Calculated properties

compound & symmetry & theory & result \\
\hline
scandium chromium nitride (ScCrN$_{2}$) & R$\bar{3}$m & r2SCAN meta-GGA & percent change of axes for 1 percent of volume (a) 0.33; percent change of axes for 1 percent of volume (c) 0.34 \\
CuFeP2O7 & P1 & r2SCAN+U & percent change of axes for 1 percent of volume (a) 0.38; percent change of axes for 1 percent of volume (b) 0.06; percent change of axes for 1 percent of volume (c) 0.66 \\
barium copper arsenide (BaCu$_{4}$As$_{2}$) & R$\bar{3}$m & r2SCAN meta-GGA & percent change of axes for 1 percent of volume (a) 0.30; percent change of axes for 1 percent of volume (c) 0.39 \\
Mg$_{7}$SiN$_{6}$ & Ibam & r2SCAN meta-GGA & percent change of axes for 1 percent of volume (a) 0.25; percent change of axes for 1 percent of volume (b) 0.24; percent change of axes for 1 percent of volume (c) 0.51 \\
ordered W$_{0.25}$Mo$_{0.75}$Se$_{2}$ & P$\bar{6}$m2 & r2SCAN+rVV10 & percent change of axes for 1 percent of volume (a) 0.13; percent change of axes for 1 percent of volume (c) 0.74 \\
lanthanum iridium germanide (LaIrGe) & I4$_{1}$md & r2SCAN meta-GGA & percent change of axes for 1 percent of volume (a) 0.45; percent change of axes for 1 percent of volume (c) 0.11 \\
aeschynite-type WCrYO$_{6}$ & - & r2SCAN+U & percent change of axes for 1 percent of volume (a) 0.40; percent change of axes for 1 percent of volume (b) 0.32; percent change of axes for 1 percent of volume (c) 0.28 \\
tantalum manganese phosphide (TaMnP) & Pnma & r2SCAN meta-GGA & percent change of axes for 1 percent of volume (a) 0.30; percent change of axes for 1 percent of volume (b) 0.26; percent change of axes for 1 percent of volume (c) 0.44 \\
Hf3TiN4 & R-3m & r2SCAN meta-GGA & percent change of axes for 1 percent of volume (a) 0.33; percent change of axes for 1 percent of volume (c) 0.34 \\
HfTiN2 & P4/mmm & r2SCAN meta-GGA & percent change of axes for 1 percent of volume (a) 0.34; percent change of axes for 1 percent of volume (c) 0.33 \\
silver hexafluorotantalate (AgTaF$_{6}$) & P4$_{2}$/mcm & r2SCAN meta-GGA & percent change of axes for 1 percent of volume (a) 0.29; percent change of axes for 1 percent of volume (c) 0.42 \\
rubidium thulium oxide (RbTmO$_{2}$) & R$\bar{3}$m & r2SCAN meta-GGA & percent change of axes for 1 percent of volume (a) 0.29; percent change of axes for 1 percent of volume (c) 0.41 \\
silver(II) trifluoromethanesulfonate (AgC$_{2}$S$_{2}$O$_{6}$F$_{6}$) & P$\bar{1}$ & r2SCAN+rVV10 & percent change of axes for 1 percent of volume (a) 0.23; percent change of axes for 1 percent of volume (b) 0.44; percent change of axes for 1 percent of volume (c) 0.22 \\
niobium nitride (Nb$_{5}$N$_{6}$) & P6$_{3}$/mcm & r2SCAN meta-GGA & percent change of axes for 1 percent of volume (a) 0.34; percent change of axes for 1 percent of volume (c) 0.32 \\
sodium strontium arsenide (NaSrAs) & P$\bar{6}$2m & r2SCAN+rVV10 & percent change of axes for 1 percent of volume (a) 0.36; percent change of axes for 1 percent of volume (c) 0.28 \\
Li4(OH)3Cl & P21/m & r2SCAN meta-GGA & percent change of axes for 1 percent of volume (a) 0.23; percent change of axes for 1 percent of volume (b) 0.35; percent change of axes for 1 percent of volume (c) 0.45 \\
wurtzite indium(III) nitride & P6$_{3}$mc & r2SCAN meta-GGA & percent change of axes for 1 percent of volume (a) 0.32; percent change of axes for 1 percent of volume (c) 0.35 \\
silver indium aluminum telluride (Ag$_{2}$InAlTe$_{4}$) & I$\bar{4}$ & r2SCAN+rVV10 & percent change of axes for 1 percent of volume (a) 0.33; percent change of axes for 1 percent of volume (c) 0.34 \\
GaCuSr$_{2}$O$_{3}$S & P4/nmm & r2SCAN meta-GGA & percent change of axes for 1 percent of volume (a) 0.27; percent change of axes for 1 percent of volume (c) 0.46 \\
In2AsP & I-42d & r2SCAN+rVV10 & percent change of axes for 1 percent of volume (a) 0.34; percent change of axes for 1 percent of volume (c) 0.33 \\
yttrium manganese chromium oxide (Y$_{2}$MnCrO$_{6}$) & P2$_{1}$/c & r2SCAN+U & percent change of axes for 1 percent of volume (a) 0.35; percent change of axes for 1 percent of volume (b) 0.32; percent change of axes for 1 percent of volume (c) 0.31 \\
gallium titanium oxide (Ga$_{2}$Ti$_{7}$O$_{6}$) & C2/m & r2SCAN meta-GGA & percent change of axes for 1 percent of volume (a) 0.30; percent change of axes for 1 percent of volume (b) 0.35; percent change of axes for 1 percent of volume (c) 0.35 \\
gunningite (ZnSO$_{4}$·H$_{2}$O) & - & r2SCAN meta-GGA & percent change of axes for 1 percent of volume (a) 0.13; percent change of axes for 1 percent of volume (b) 0.38; percent change of axes for 1 percent of volume (c) 0.30 \\
titanium niobium carbide (Ti$_{2}$NbC) & C2/m & r2SCAN meta-GGA & percent change of axes for 1 percent of volume (a) 0.30; percent change of axes for 1 percent of volume (b) 0.28; percent change of axes for 1 percent of volume (c) 0.41 \\